La2Ni2Zn (space group C2/c) by DFT (r2SCAN) => bandwidth of hyperbolic dispersion 0.00 eV, mean ε2 over 800–2500 nm (interband only, no Drude term) 47
monoclinic strontium palladium gold antimonide Sr₂Pd₆AuSb (space group C2/m, No. 12) by DFT (r2SCAN) => bandwidth of hyperbolic dispersion 0.00 eV, mean ε2 over 800–2500 nm (interband only, no Drude term) 28
orthorhombic Mg-Cu-Ga compound MgCuGa₂ (space group Cmcm, No. 63) by DFT (r2SCAN) => bandwidth of hyperbolic dispersion 0.00 eV, mean ε2 over 800–2500 nm (interband only, no Drude term) 38
orthorhombic silver copper sulfide AgCu₅S₄ (space group Pmmn, No. 59) by DFT (r2SCAN) => bandwidth of hyperbolic dispersion 0.00 eV, mean ε2 over 800–2500 nm (interband only, no Drude term) 11
HoIr2Si2 (space group P4/nmm) by DFT (r2SCAN) => bandwidth of hyperbolic dispersion 0.00 eV, mean ε2 over 800–2500 nm (interband only, no Drude term) 31
orthorhombic Ca-La-Ga compound Ca₃LaGa₂ (space group Pmc2₁, No. 26) by DFT (r2SCAN) => bandwidth of hyperbolic dispersion 0.00 eV, mean ε2 over 800–2500 nm (interband only, no Drude term) 30
La6SeCl8 (space group R-3) by r2SCAN+rVV10 => bandwidth of hyperbolic dispersion 1.16 eV, mean ε2 over 800–2500 nm (interband only, no Drude term) 7.2
CaHg3 (space group P63/mmc) by DFT (r2SCAN) => bandwidth of hyperbolic dispersion 0.00 eV, mean ε2 over 800–2500 nm (interband only, no Drude term) 29
CoNi2Cu (space group R-3m) by DFT (r2SCAN) => bandwidth of hyperbolic dispersion 0.00 eV, mean ε2 over 800–2500 nm (interband only, no Drude term) 35
orthorhombic Mg-Au-Ga compound MgAuGa (space group Pnma, No. 62) by DFT (r2SCAN) => bandwidth of hyperbolic dispersion 0.00 eV, mean ε2 over 800–2500 nm (interband only, no Drude term) 50
monoclinic lanthanum nitride LaN₂ (space group C2/c, No. 15) by DFT (r2SCAN) => bandwidth of hyperbolic dispersion 1.07 eV, mean ε2 over 800–2500 nm (interband only, no Drude term) 3.4
monoclinic Mg-Pt-Al compound Mg₂Pt₂Al (space group C2/c, No. 15) by DFT (r2SCAN) => bandwidth of hyperbolic dispersion 0.00 eV, mean ε2 over 800–2500 nm (interband only, no Drude term) 47
orthorhombic Cu-Zn-Ga compound Cu₆Zn₅Ga (space group Cmmm, No. 65) by DFT (r2SCAN) => bandwidth of hyperbolic dispersion 0.00 eV, mean ε2 over 800–2500 nm (interband only, no Drude term) 5.7
tetragonal Th-Pb compound ThPb (space group I4₁/amd, No. 141) by DFT (r2SCAN) => bandwidth of hyperbolic dispersion 0.00 eV, mean ε2 over 800–2500 nm (interband only, no Drude term) 40
Ni9InSb2 (space group P4/mmm) by DFT (r2SCAN) => bandwidth of hyperbolic dispersion 0.00 eV, mean ε2 over 800–2500 nm (interband only, no Drude term) 57
tetragonal CuGe₂SiP₄ (space group I4̄2m, No. 121) by DFT (r2SCAN) => bandwidth of hyperbolic dispersion 0.00 eV, mean ε2 over 800–2500 nm (interband only, no Drude term) 9.3
orthorhombic YGeSi (space group Cmcm, No. 63) by DFT (r2SCAN) => bandwidth of hyperbolic dispersion 0.00 eV, mean ε2 over 800–2500 nm (interband only, no Drude term) 26
Y3BiTe2 (space group Immm) by r2SCAN+rVV10 => bandwidth of hyperbolic dispersion 0.00 eV, mean ε2 over 800–2500 nm (interband only, no Drude term) 2.1
tetragonal Ca-Ni-Bi compound Ca₄Ni₃Bi₈ (space group P4̄m2, No. 115) by r2SCAN+rVV10 => bandwidth of hyperbolic dispersion 0.00 eV, mean ε2 over 800–2500 nm (interband only, no Drude term) 31
tetragonal Ba-In compound BaIn₄ (space group I4/mmm, No. 139) by DFT (r2SCAN) => bandwidth of hyperbolic dispersion 0.17 eV, mean ε2 over 800–2500 nm (interband only, no Drude term) 29
orthorhombic Y-Mg-In-Sn compound YMgInSn (space group Pmmm, No. 47) by DFT (r2SCAN) => bandwidth of hyperbolic dispersion 0.00 eV, mean ε2 over 800–2500 nm (interband only, no Drude term) 28
orthorhombic La-Y-In compound La₅YIn₆ (space group Immm, No. 71) by DFT (r2SCAN) => bandwidth of hyperbolic dispersion 0.00 eV, mean ε2 over 800–2500 nm (interband only, no Drude term) 39
rhombohedral Au₂SiBi (space group R3̄m, No. 166) by DFT (r2SCAN) => bandwidth of hyperbolic dispersion 0.00 eV, mean ε2 over 800–2500 nm (interband only, no Drude term) 47
orthorhombic Y-Ga-Al compound Y₃Ga₉Al₂ (space group Immm, No. 71) by DFT (r2SCAN) => bandwidth of hyperbolic dispersion 0.00 eV, mean ε2 over 800–2500 nm (interband only, no Drude term) 66